Calculated properties

compound & symmetry & functional & remark & average electron effective mass [m0] & experiment \\
\hline
SiO2 & P2_1/c & PBEsol & doubtful: it relaxed to a cell whose proportions differ from the given one's by over 8% & 0.48 & SiO2 (amorphous): electron mass 0.5 m_e (film, tunnelling effective mass, thermally grown thin oxide, Fowler-Nordheim tunnelling) \\